Relaxed structures from a DFT study of the aqueous cleavage of the Ta-O bond of TaO(OH)2-OTaO(OH)2 (a cluster model of Ta2O5) by OH⁻; 6 further explicit waters, hydrolysis

They can include metastable forms and fragments. Learned potentials proposed many of the starting structures.

The reactants' complex (17 H, 14 O and 2 Ta atoms, charge -1, singlet), relaxed in B3LYP-D4 in a continuum of water:
33
pbc="F F F"
O 0.858 -1.174 1.806
Ta 1.893 -0.022 0.885
O 2.269 -0.959 -0.89
O 2.003 1.626 2.05
O 0.72 1.04 -0.212
Ta -0.54 1.516 -1.639
O 0.481 2.51 -2.701
O -1.995 1.183 -2.964
O -2.036 0.139 -0.404
O -1.427 2.911 -0.54
O -1.522 -2.332 -1.453
O -1.576 0.099 2.263
O -0.573 2.713 2.177
O -0.208 -3.375 0.648
O 0.197 -0.462 -2.411
O 3.73 -0.521 1.437
H 2.881 -1.708 -0.912
H 2.578 1.596 2.828
H -2.718 0.584 -2.728
H -2.005 -0.796 -0.717
H -1.323 3.836 -0.808
H -2.126 -2.969 -1.861
H -1.05 -2.807 -0.716
H -1.278 1.037 2.346
H -1.895 0.106 0.582
H 0.365 2.407 2.15
H -0.829 2.827 1.235
H 0.537 -3.942 0.399
H 0.207 -2.579 1.077
H -0.442 -1.199 -2.238
H 1.034 -0.73 -1.917
H 4.523 -0.147 1.027
H -0.732 -0.408 2.202

The products' complex (17 H, 14 O and 2 Ta atoms, charge -1, singlet), relaxed in B3LYP-D4 in a continuum of water:
33
pbc="F F F"
O 3.297 -1.827 1.816
Ta 1.474 -2.128 1.076
O 0.88 -2.632 2.882
O 0.921 -0.106 1.833
O 2.146 -1.084 -0.51
Ta -1.61 1.865 -0.581
O -1.352 3.834 -0.729
O -3.297 1.912 -1.64
O 0.328 1.543 -0.089
O -2.275 1.821 1.08
O -1.58 -0.158 -1.06
O -0.573 1.943 -2.8
O -1.459 0.16 3.041
O -0.254 -2.094 0.22
O 0.557 -0.547 -2.699
O 1.847 -3.955 0.512
H 0.858 -2.055 3.658
H 0.093 -0.075 2.387
H -3.283 1.717 -2.588
H 0.959 1.321 -0.788
H 0.734 0.552 1.089
H -1.117 4.259 -1.565
H -2.42 -0.49 -1.408
H 0.01 2.704 -2.946
H 2.975 -0.59 -0.465
H -1.813 0.798 2.363
H -1.455 0.651 3.876
H 4.021 -1.363 1.375
H -0.775 -1.378 -0.237
H 1.23 -0.71 -1.993
H -0.284 -0.569 -2.182
H 1.217 -4.459 -0.024
H -0.001 1.141 -2.906

The reactants' complex (17 H, 14 O and 2 Ta atoms, charge -1, singlet), relaxed in B3LYP-D4 in a continuum of water:
33
pbc="F F F"
O -0.891 -1.444 2.134
Ta 1.034 -1.05 1.471
O 0.265 -2.38 -0.407
O 1.614 -0.021 2.816
O 0.116 0.343 0.391
Ta -1.277 1.097 -0.663
O -0.339 2.437 -1.653
O -2.999 1.309 -1.604
O -2.497 -0.548 0.37
O -1.853 2.249 0.827
O 2.625 -0.976 0.223
O 2.171 2.221 -2.578
O -0.127 2.176 3.055
O 1.958 -0.454 -2.395
O -0.795 -0.472 -1.939
O 1.535 -2.846 2.177
H -0.394 -3.04 -0.145
H 0.491 1.407 2.998
H -3.765 0.719 -1.601
H -1.939 -0.96 1.124
H -1.3 2.243 1.642
H 2.248 -0.663 -1.472
H 0.974 -0.474 -2.338
H 2.182 1.224 -2.566
H -3.324 -0.237 0.768
H -0.569 2.073 3.911
H -1.39 -0.648 -2.681
H -1.05 -2.327 2.494
H 3.355 -0.404 0.502
H 0.587 2.403 -2.019
H -0.205 -1.765 -1.041
H 1.294 -3.658 1.71
H 2.263 2.467 -3.511

The reactants' complex (17 H, 14 O and 2 Ta atoms, charge -1, singlet), relaxed in B3LYP-D4 in a continuum of water:
33
pbc="F F F"
O 0.938 0.362 2.642
Ta 0.936 -1.174 1.332
O -1.389 -1.176 2.085
O 2.626 -0.991 0.77
O 0.044 -0.054 -0.045
Ta -1.251 0.445 -1.331
O -0.987 2.345 -1.297
O -2.737 0.422 -2.625
O -1.57 -1.834 -1.429
O -2.599 0.292 0.183
O 0.262 -2.713 0.131
O 1.584 2.99 -0.821
O 1.826 2.808 1.916
O 2.645 0.522 -1.69
O 0.106 0.078 -2.769
O 1.147 -2.539 2.767
H -1.935 -0.664 1.423
H 1.485 1.915 2.196
H -3.375 -0.266 -2.856
H -0.866 -2.286 -0.842
H -3.537 0.189 -0.029
H 2.657 -0.01 -0.864
H 1.791 0.293 -2.125
H 1.67 2.954 0.163
H -1.469 -2.205 -2.318
H 1.259 3.446 2.374
H -0.13 0.162 -3.703
H 0.142 0.469 3.183
H 0.166 -3.584 0.541
H -0.058 2.675 -1.122
H -1.786 -2.06 2.122
H 0.384 -2.976 3.17
H 2.021 2.163 -1.132
